Calculated properties

With TASK on r2SCAN geometries, we obtain for InGaZnO4 (R3m) with Se on 1.56% of the O sites (7.7×10²⁰ cm⁻³) (crystal with Ga and Zn in separate layers, periodic array of neutral dopants, site beside 1 Ga and 3 Zn, at the undoped r2SCAN lattice, site symmetry 3m, no spin-orbit coupling) (remark: not checked against measurements; another form is close in energy, and other methods may prefer it; the valence band edge is ill-defined) a computed Ē(Se p, gap) − E_V of 0.31 eV, a computed lower edge of the Se p gap level relative to the VBM of 0.14 eV, a computed top of the Se p level in the gap, above the valence band edge of 0.43 eV, a degree of filling of the selenium p level in the forbidden gap of 100 % and a selenium share of the selenium p level in the band gap of 32 %.

With r2SCAN, we obtain for Se-doped β-Ga2O3 (C2/m, 5.56% of O sites substituted, 3.2×10²¹ cm⁻³) (neutral dopants repeated periodically, site with 3 Ga neighbors of which 1 tetrahedral, r2SCAN lattice constants of the undoped host, SOC neglected) (remark: not checked against measurements; the valence band edge is ill-defined) a computed Ē(Se p, gap) − E_V of 0.71 eV, a computed lower edge of the Se p gap level relative to the VBM of -0.02 eV, a computed top of the Se p level in the gap, above the valence band edge of 1.18 eV, a degree of filling of the selenium p level in the forbidden gap of 100 % and a selenium share of the selenium p level in the band gap of 36 %.